Calculated properties

Task: estimate the ωB97M-V//ωB97X-D3(BJ) result for the Cl⁻ + Se(NH2) dissociation channel of the weakly bound gas-phase adduct SeCl(NH2)⁻ (remark: not checked against measurements).
Answer: dissociation energy at 0 K 0.73 eV

Task: estimate the ωB97M-V//ωB97X-D3(BJ) result for the gas-phase dissociation GeMe(OMe)2⁻ → Ge(OMe)2⁻ + CH3 (remark: not checked against measurements).
Answer: dissociation energy at 0 K 2.77 eV

Task: estimate the ωB97M-V//ωB97X-D3(BJ) result for the reaction SbBr⁺(g) → Sb⁺(g) + Br(g) (remark: not checked against measurements; an atom's spin-orbit lowering may be too small).
Answer: dissociation energy at 0 K 2.94 eV

Task: estimate the ωB97M-V//ωB97X-D3(BJ) result for the gas-phase dissociation Hf(OEt)4⁻ → Hf(OEt)3 + OEt⁻ (remark: not checked against measurements; the ion is at best metastable).
Answer: dissociation energy at 0 K 2.79 eV

Task: estimate the ωB97M-V//ωB97X-D3(BJ) result for the gas-phase dissociation Rh(thd)(CO)⁺ → Rh(thd) + CO⁺ (thd: 2,2,6,6-tetramethyl-3,5-heptanedionato) (remark: not checked against measurements; a ground state's spin is unsure; spin-contaminated).
Answer: dissociation energy at 0 K 8.93 eV

Task: estimate the ωB97M-V//ωB97X-D3(BJ) result for the dissociation of gas-phase WCl5(AsH3)⁺ into WCl4(AsH3)⁺ and Cl (remark: not checked against measurements; far from the other functionals).
Answer: dissociation energy at 0 K 2.07 eV

Q: What does ωB97M-V//ωB97X-D3(BJ) give for the gas-phase dissociation Ge(OEt)2⁻ → Ge(OEt) + OEt⁻ (remark: not checked against measurements)?
A: The dissociation energy at 0 K is 2.57 eV.

Q: What does ωB97M-V//ωB97X-D3(BJ) give for TiOF⁺ → O⁺ + TiF in the gas phase (remark: not checked against measurements)?
A: The dissociation energy at 0 K is 12.53 eV.

Q: What does ωB97M-V//ωB97X-D3(BJ) give for RuOI2⁺ → I⁺ + RuOI in the gas phase (remark: not checked against measurements; includes a large, rough spin-orbit shift; a ground state's spin is unsure)?
A: The dissociation energy at 0 K is 3.52 eV.

Q: What does ωB97M-V//ωB97X-D3(BJ) give for the gas-phase dissociation AlMe(vinyl)⁻ → Al(vinyl) + CH3⁻ (remark: not checked against measurements)?
A: The dissociation energy at 0 K is 2.76 eV.

Q: What does ωB97M-V//ωB97X-D3(BJ) give for the gas-phase dissociation MoCl5(NCO)⁻ → MoCl5 + NCO⁻ (remark: not checked against measurements; far from the other functionals)?
A: The dissociation energy at 0 K is 2.87 eV.

Q: What does ωB97M-V//ωB97X-D3(BJ) give for the reaction Si(OH)3⁺(g) → Si(OH)2⁺(g) + OH(g) (remark: not checked against measurements)?
A: The dissociation energy at 0 K is 5.74 eV.